| Formula | Symmetry | Case | Functional | Formation energy [eV per atom] | expt. |
|---|---|---|---|---|---|
| Na5Cu3Au2O10 | C2/m | - | r2SCAN+rVV10 | -1.07 | - |
| Mg3Cd3Bi4 | Pm | - | DFT-r2SCAN | -0.14 | - |
| Mg2WN3 (magnesium tungsten nitride) | C2/c, #15 | - | DFT-r2SCAN | -0.94 | - |
| Mg5In intermetallic | R3, #146 | - | DFT-r2SCAN | -0.02 | - |
| sodium orthovanadate | R3m, #160 | - | r2SCAN+rVV10 | -2.30 | Na3VO4 (phase not stated): formation enthalpy = -420 kcal/mol (298 K) |
| Li8O(AsO4)2 | P-1, #2 | - | DFT-r2SCAN | -2.00 | - |
| YOsGa2 | Cmcm | - | DFT-r2SCAN | -0.46 | - |
| Tl2Al4Te9 (thallium aluminum telluride) | C2/m, #12 | - | r2SCAN+rVV10 | -0.46 | - |
| MnCrGeO6 | Pm, #6 | - | r2SCAN+U | -1.94 | - |
| AlSeBr | P3m1, #156 | - | r2SCAN+D4 | -1.12 | - |
| FeAl3O6 (iron aluminum oxide) | Cm, #8 | - | r2SCAN+U | -2.93 | - |
| Na2PtP2 (sodium platinum phosphide) | Cmcm, #63 | - | DFT-PBE | -0.33 | - |
| Rb4Mn3F11 (rubidium manganese fluoride) | P4/mmm, #123 | - | r2SCAN+U | -3.00 | - |
| Lu2Hf2BS3 | P-3m1, #164 | - | DFT-PBE | -1.48 | - |
| K2HfZr3O9 (potassium hafnium zirconium oxide) | R3m, #160 | - | DFT-r2SCAN | -3.32 | - |
| K3V(O2)4 | I-42m | no spin | DFT-r2SCAN | -1.43 | - |
| LiFe2F6 (lithium iron fluoride) | C2, #5 | - | DFT-r2SCAN | -2.68 | - |
| cadmium indium selenide | I-42m, #121 | - | DFT-r2SCAN | -0.74 | - |
| Na2ZrI6 (sodium zirconium iodide) | Fd-3m, #227 | - | DFT-PBE | -1.06 | - |
| Li3Be2O2F3 | P-3m1, #164 | - | DFT-r2SCAN | -3.05 | - |
| N2S5O7 | P1, #1 | - | r2SCAN+D4 | -0.55 | - |
| rubidium hexafluorophosphate | Fm-3m, #225 | - | DFT-r2SCAN | -2.99 | - |
| Fe2TiS4 (iron titanium sulfide) | C2/m, #12 | - | DFT-r2SCAN | -0.90 | - |
| lead fluorobromide | C2/m, #12 | - | DFT-r2SCAN | -1.81 | - |